DFT results

At the RPBE//rev-vdW-DF2 level, SiF adlayer on the Ni-terminated δ-Ni2Si(100) surface (lattice parameters b < a < c) (slab area 1.05 × 10⁻¹⁴ cm² per cell) (remark: not checked against measurements; the surface itself rearranges) shows an average formation energy ΔE_form per adsorbed species at 12.4 adsorbates/nm², with gaseous HF, SiH4 and H2 as references of -1.07 eV and an average formation energy ΔE_form per adsorbed species at 13.4 adsorbates/nm², with gaseous HF, SiH4 and H2 as references of -0.96 eV.

According to RPBE//rev-vdW-DF2, adsorbed CHC on the (10-11) surface of ruthenium (slab area 0.93 × 10⁻¹⁴ cm² per cell) (remark: a forced packing, past saturation) has an adsorbate formation energy averaged over the layer, 10.8 nm⁻², with chemical potentials set by CH4(g) and H2(g) of 3.64 eV.

According to optB88-vdW//rev-vdW-DF2, SiH on Si-terminated t-WSi2(112) (slab area 1.24 × 10⁻¹⁴ cm² per cell) (remark: not checked against measurements; at best metastable in rev-vdW-DF2) has an adsorbate formation energy averaged over the layer, 14.5 nm⁻², with chemical potentials set by SiH4(g) and H2(g) of 0.31 eV.

At the RPBE//rev-vdW-DF2 level, an adlayer of CH3C on Si-terminated CoSi2(111) (1.12 nm² cell) (remark: not checked against measurements) shows an adsorbate formation energy averaged over the layer, 0.9 nm⁻², with chemical potentials set by CH4(g) and H2(g) of 2.95 eV.

At the optB88-vdW//rev-vdW-DF2 level, CH3C adlayer on Si-terminated NiSi2(111) (slab area 1.15 × 10⁻¹⁴ cm² per cell) (remark: not checked against measurements; the surface itself rearranges; lies above a mixture of thinner and denser layers in rev-vdW-DF2) shows an adsorbate formation energy averaged over the layer, 3.5 nm⁻², with chemical potentials set by CH4(g) and H2(g) of 2.35 eV.

According to optB88-vdW//rev-vdW-DF2, Si-terminated hexagonal MoSi2(10-11) covered with atomic oxygen (slab area 1.07 × 10⁻¹⁴ cm² per cell) (remark: not checked against measurements; the surface itself rearranges; may be far too high, as forms that rebuild the surface were set aside) has an integral formation energy per adsorbate at 23.4 nm⁻², referred to gaseous O2 of -3.68 eV.

According to RPBE//rev-vdW-DF2, RhAl(110) (Al/Rh-terminated) with an acac adlayer (1.77 nm² cell, acac: acetylacetonate) (remark: not checked against measurements; the surface itself rearranges; at best metastable in rev-vdW-DF2) has an average formation energy ΔE_form per adsorbed species at 5.1 adsorbates/nm², with gaseous CH4, H2O and H2 as references of 7.37 eV.

According to RPBE//rev-vdW-DF2, CHC/CoSi(100), Co/Si-terminated surface (slab area 1.17 × 10⁻¹⁴ cm² per cell) (remark: not checked against measurements) has an adsorbate formation energy averaged over the layer, 0.9 nm⁻², with chemical potentials set by CH4(g) and H2(g) of 3.77 eV, an adsorbate formation energy averaged over the layer, 1.7 nm⁻², with chemical potentials set by CH4(g) and H2(g) of 4.06 eV, an adsorbate formation energy averaged over the layer, 2.6 nm⁻², with chemical potentials set by CH4(g) and H2(g) of 3.93 eV, an adsorbate formation energy averaged over the layer, 4.3 nm⁻², with chemical potentials set by CH4(g) and H2(g) of 3.80 eV and an adsorbate formation energy averaged over the layer, 5.1 nm⁻², with chemical potentials set by CH4(g) and H2(g) of 3.81 eV.

According to r2SCAN+rVV10//rev-vdW-DF2, an adlayer of atomic O on Si-terminated IrSi(011) (axes b < a < c) (slab area 1.57 × 10⁻¹⁴ cm² per cell) (remark: not checked against measurements; lies above a mixture of thinner and denser layers in rev-vdW-DF2) has an integral formation energy per adsorbate at 2.5 nm⁻², referred to gaseous O2 of -2.40 eV.

At the optB88-vdW//rev-vdW-DF2 level, adsorbed SiF on the (211) surface of iridium (slab area 1.09 × 10⁻¹⁴ cm² per cell) (remark: at best metastable in rev-vdW-DF2) shows an average formation energy ΔE_form per adsorbed species at 11.9 adsorbates/nm², with gaseous HF, SiH4 and H2 as references of -2.71 eV.

According to r2SCAN+rVV10//rev-vdW-DF2, C/Al3Ti(110) adlayer system with atomic C on the Al termination (slab area 1.4 × 10⁻¹⁴ cm² per cell) (remark: not checked against measurements; the surface itself rearranges; may be far too high, as forms that rebuild the surface were set aside) has an adsorbate formation energy averaged over the layer, 11.4 nm⁻², with chemical potentials set by CH4(g) and H2(g) of 1.88 eV.

At the optB88-vdW//rev-vdW-DF2 level, an adlayer of TaCp on Si-terminated TaSi2(10-12) (slab area 2.04 × 10⁻¹⁴ cm² per cell) (remark: not checked against measurements) shows an average formation energy per adsorbate at a coverage of 0.5 nm⁻², relative to bulk Ta and gas-phase CH4 and H2 of 3.64 eV, an average formation energy per adsorbate at a coverage of 1.0 nm⁻², relative to bulk Ta and gas-phase CH4 and H2 of 3.64 eV and an average formation energy per adsorbate at a coverage of 1.5 nm⁻², relative to bulk Ta and gas-phase CH4 and H2 of 3.74 eV.